Calculated properties

With r²SCAN, we obtain for ordered Hf0.5Ti2.5WC4 (space group C2/m, monoclinic) a lattice parameter along the a axis of 20.33 angstrom, a b lattice parameter of 3.090 angstrom and a lattice constant c of 5.351 angstrom. With MACE-MPA-0+D3(BJ) (machine-learned potential), we obtain for a freestanding sheet of Pt3SeS5 (space group R3, rhombohedral) (2 layers) a cleaving energy of 0.7 J m⁻². Calculations on a freestanding sheet of 1T-SnSSe (4 layers) with PBE+D3(BJ) (remark: doubtful) yield a conduction band minimum below the vacuum level of 5.9 eV. With GGA-PBE, we obtain for a sheet of Zr2SnPtSe8 an ionization potential of 5.4 eV. With PBE+D3(BJ), we obtain for Ga2AlB2P5 (space group R3m, rhombohedral) a calculated smallest direct gap of 0.771 eV. Calculations on a (110)-oriented surface of ordered Ta0.5Nb0.5C (space group P4/mmm, tetragonal) (6.6 Å film) with GGA-PBEsol yield a vacuum work function of 3.6 eV. Calculations on the (100) surface of RhCo (space group Pmmn) (6.5 Å film) with DFT-LDA yield an electronic density of states near the Fermi level (within about 0.2 eV) of 1.742 states/eV per atom, a spin polarization near the Fermi level of -17.15 % and a maximum local spin moment of 1.662 Bohr magnetons. With PBE+D3, we obtain for ordered In0.5Al0.5Sb (space group R3m, rhombohedral) (remark: doubtful: it includes the strain energy of another functional's geometry) a ΔH_f of -0.1 eV atom⁻¹. With GFN1-xTB (tight binding), we obtain for a neutral vacancy on the Ti sublattice (VTi) in Ti3Se4 (space group P6_3/m, hexagonal) (28-atom cell) (remark: doubtful: it relaxed to a cell whose proportions differ from the given one's by over 8%) an electronic density of states near the Fermi level (within about 0.4 eV) of 2.012 states/eV per atom. Calculations on Ir3Rh (space group I4/mmm, tetragonal) with GGA-PBEsol yield a lattice parameter along the a axis of 3.816 angstrom, a lattice constant c of 7.638 angstrom, a mass density of 20.29 g/cm3, an average distance from each atom to its closest neighbor of 2.699 angstrom and a smallest interatomic separation of 2.699 angstrom. With RPBE, we obtain for LaLuO2Cl2 (space group Imma, orthorhombic) a ΔH_f of -3.1 eV atom⁻¹. Calculations on a (010)-oriented surface of Ba2LaTaO6 (space group C2/m, monoclinic) (9.1 Å film) with HSE06@PBE yield a calculated smallest direct gap of 3.593 eV. Calculations on a (10-10) slab of SnCu (about 7 Å thick, with Al for the outermost Sn) with GGA-PBE yield a vacuum work function of 4.2 eV. Calculations on Sb at the Pb position (SbPb) in PbCdS2 (space group R-3m, rhombohedral) (1 in 7) with rSCAN (remark: doubtful: it includes the strain energy of another functional's geometry) yield a substitution energy E_sub of 2.0 eV. With PW91, we obtain for a (100)-oriented surface of Co2NiSi6 (space group I4/mmm, tetragonal) (7.5 Å film) a density of states at the Fermi level of 0.549 states/eV per atom. With rSCAN, we obtain for a (11-20)-oriented surface of ordered Cd0.5Zn0.5Se (space group R3m, rhombohedral) (8.4 Å film) (remark: doubtful: it includes the strain energy of another functional's geometry) a γ_surf of 0.3 J m⁻². With PET-MAD-S 1.6 (machine-learned potential), we obtain for a neutral vacancy on the Ti sublattice (VTi) (next to 15 Re and 1 Ti) in α-Mn-type Re24Ti5 (29-atom cell, Re-rich) a formation enthalpy of 3.1 eV. Calculations on Sn at the Al position (SnAl) (site 2 of 4) in ordered AlAs0.875Sb0.125 (space group C2, monoclinic) (1 in 16) with GGA-PBEsol yield a substitution energy E_sub of 1.5 eV. Calculations on Sn at the Sb position (SnSb) (next to 6 Sb) in BiSb3 (space group R3m, rhombohedral) (1 in 21) with PET-OMAD-S (machine-learned potential) yield a substitution energy E_sub of -0.1 eV. With HSE06@PBE, we obtain for a sheet of WMoSe4 an ionization potential of 5.3 eV. Calculations on a (110)-oriented surface of LiAgTe (space group F-43m, cubic) (9.2 Å film) with GGA-PBEsol yield a calculated E_g of 1.2 eV. With r2SCAN+rVV10, we obtain for a freestanding sheet of CaCdI4 (space group P2/m, monoclinic) (1 layer) a conduction band minimum below the vacuum level of 4.0 eV. With PBE+D4, we obtain for a neutral vacancy on the Te sublattice (VTe) (next to 3 Ga) in a sheet of ordered In0.5Ga0.5Te (36-atom cell) a conduction band minimum below the vacuum level of 4.7 eV. With HSE, we obtain for a freestanding sheet of PbSnO2 (space group P4mm, tetragonal) (5 layers) a calculated E_g of 0.0 eV. With GGA-PBE, we obtain for the (010) surface of orthorhombic BaCl2 (space group Pnma) (4.7 Å film) a conduction band minimum below the vacuum level of 2.1 eV. Calculations on a neutral vacancy on the Si sublattice (VSi) in HfPdSi (space group Pnma, orthorhombic) (24-atom cell, from the pure elements) with GGA-PBEsol (remark: doubtful: it includes the strain energy of another functional's geometry) yield a formation enthalpy of 3.7 eV. With PBE+D3, we obtain for a (100)-oriented surface of ordered Sn0.5Si0.5O2 (space group P-42_1m, tetragonal) (4.5 Å film) (remark: doubtful: it includes the strain energy of another functional's geometry) a γ_surf of 0.5 J m⁻². Calculations on a (100)-oriented surface of orthorhombic zinc silicon nitride (5.2 Å film) with HSE06@PBE yield an ionization potential of 6.5 eV. Calculations on CoMoGe2 (space group P2_1, monoclinic) with GGA-PBEsol yield an electronic density of states near the Fermi level (within about 0.2 eV) of 0.866 states/eV per atom. With PET-OMAD-S (machine-learned potential), we obtain for HfTiNbN3 (space group C2, monoclinic) an atomic volume of 10 Å^3/atom. Calculations on a (001) slab of GaN (gallium mononitride) (about 8 Å thick, with Ti for the outermost Ga) with r²SCAN yield an electronic density of states near the Fermi level (within about 0.2 eV) of 0.402 states/eV per atom. Calculations on a neutral Al vacancy (site 3 of 4) in a sheet of Al8Te4SeS3 (32-atom cell) with DFT-LDA (remark: doubtful) yield a total magnetization of the cell of 0.329 Bohr magnetons and a maximum local spin moment of 0.047 Bohr magnetons.